rev-vdW-DF2 predicts that the band of the rock of CH3 bonded to C (the highest in wavenumber of 3 such; one mode per cell) at the reacting site after the step O-HfCl3* + iPrOH → O-HfCl2(OiPr)* + HCl (earlier: HfCl4 binds at O-H and loses Cl as HCl) on α-cristobalite SiO2(101) with 4.9 single silanols per nm² (1.6 nm² cell) (remark: not checked against measurements; the product may have lower forms) has a surface-normal component of the infrared intensity per cell of 0.0 km/mol.